DFT (PBE) gives Hf₄Mo₃C₃N₄ (I4mm) a mean density of states in a window of roughly ±0.4 eV centred on EF of 0.531 states/eV per atom.
r2SCAN meta-GGA predicts that Zr₅TiN₆ (Pmmm) (-3% (001) biaxial strain) has a mean density of states in a window of roughly ±0.4 eV centred on EF of 0.329 states/eV per atom, a total energy per atom referenced to zero strain of 38.04 meV per atom and a mean in-plane normal stress in the tension-positive convention of -18.13 GPa.
optB88-vdW gives HfZr₃Se₈ (R3̄m) (under an applied pressure of 7.5 GPa) (remark: doubtful) a mean density of states in a window of roughly ±0.4 eV centred on EF of 0.444 states/eV per atom.
DFT-LDA gives GaB₂Sb₃ (P3m1) a mean density of states in a window of roughly ±0.4 eV centred on EF of 0.132 states/eV per atom.
r2SCAN meta-GGA gives Pt2Si (Pnma) a mean density of states in a window of roughly ±0.4 eV centred on EF of 0.151 states/eV per atom.
SCAN predicts that TiMoN₂ (P3m1) (under biaxial strain of -4.5% in the (101̄0) plane, other dimensions fixed) has a mean density of states in a window of roughly ±0.4 eV centred on EF of 0.363 states/eV per atom.
PBE+D3(BJ) predicts that InAl5N5Sb (P3m1) (remark: doubtful) has a mean density of states in a window of roughly ±0.4 eV centred on EF of 0.136 states/eV per atom.
DFT (PBE) gives W₂Ni₃Si (P6₃/mmc) (under uniaxial strain of -1.5% in the [0001] direction) a mean density of states in a window of roughly ±0.4 eV centred on EF of 0.953 states/eV per atom, a total energy per atom referenced to zero strain of 3.783 meV per atom and a tension-positive uniaxial stress of -6.284 GPa.
LAK predicts that Ti₈Si₅Ge₃ (Pm) has a mean density of states in a window of roughly ±0.4 eV centred on EF of 0.637 states/eV per atom.
DFT (PBEsol) predicts that Nb2CN (R-3m) (-0.75% biaxial strain in the (0001) plane) has a mean density of states in a window of roughly ±0.4 eV centred on EF of 0.417 states/eV per atom and a mean in-plane normal stress in the tension-positive convention of -4.016 GPa.
PBE+D3(BJ) gives NbWS₃Te (Pm) (remark: doubtful) a mean density of states in a window of roughly ±0.4 eV centred on EF of 0.501 states/eV per atom.
DFT (PBEsol) predicts that Cr₄AlN₃ (P6₃/mmc) has a mean density of states in a window of roughly ±0.4 eV centred on EF of 0.940 states/eV per atom, a near-EF spin polarization of 35.34 % and a maximum site-projected spin moment of 2.110 μ_B.
PW91 predicts that Rh₃Te₈ (R3̄) (uniaxially strained by -2.25% along [11̄00], zero transverse strain) has a mean density of states in a window of roughly ±0.4 eV centred on EF of 0.359 states/eV per atom, a total energy per atom referenced to zero strain of 4.984 meV per atom and a tension-positive uniaxial stress of -2.902 GPa.
PBE+D3(BJ) predicts that HfZr₂TaSe₈ (C2/m) (remark: doubtful) has a mean density of states in a window of roughly ±0.4 eV centred on EF of 0.283 states/eV per atom.
DFT (PBE) predicts that WRuIr₂O₈ (Pmmm) (-4.5% (001) biaxial strain) has a mean density of states in a window of roughly ±0.4 eV centred on EF of 0.459 states/eV per atom and a mean in-plane normal stress in the tension-positive convention of -36.40 GPa.
WC predicts that RuCoPd2Si8 (P4mm) (+3% biaxial strain in the (001) plane, other dimensions held) has a mean density of states in a window of roughly ±0.4 eV centred on EF of 0.322 states/eV per atom.
DFT (PBE) predicts that InGaTeSe (P2/m) (under an applied pressure of 3 GPa) has a mean density of states in a window of roughly ±0.4 eV centred on EF of 0.378 states/eV per atom.
DFT (PBE) predicts that Fe (Fm3̄m) (↑↓↑↓ spin stacking of (001) planes) has a mean density of states in a window of roughly ±0.4 eV centred on EF of 1.297 states/eV per atom and an energy difference E − E(FM start) of -65.81 meV per Fe atom.
WC predicts that EuSi₂ (P4₁32) has a mean density of states in a window of roughly ±0.4 eV centred on EF of 1.506 states/eV per atom, a near-EF spin polarization of 87.92 % and a maximum site-projected spin moment of 6.725 μ_B.
PW91 predicts that Ru6Ir (P-3m1) (at 3 GPa) has a mean density of states in a window of roughly ±0.4 eV centred on EF of 0.879 states/eV per atom.
r2SCAN meta-GGA predicts that Co₂Pd₃Ni₃Ge₈ (Pm) (+0.8% (100) biaxial strain) has a mean density of states in a window of roughly ±0.4 eV centred on EF of 0.347 states/eV per atom.
optB88-vdW gives VSnTe₄ (P3m1) (spin-paired calculation) a mean density of states in a window of roughly ±0.4 eV centred on EF of 0.955 states/eV per atom.
r2SCAN meta-GGA predicts that Pt₂SSe₃ (P3̄m1) (P3̄m1 ordering, 25% unlike pairs) has a mean density of states in a window of roughly ±0.4 eV centred on EF of 0.189 states/eV per atom.
DFT-LDA predicts that CuVPCl (Fmm2) (remark: not the ground state) has a mean density of states in a window of roughly ±0.4 eV centred on EF of 0.814 states/eV per atom and a maximum site-projected spin moment of 1.726 μ_B.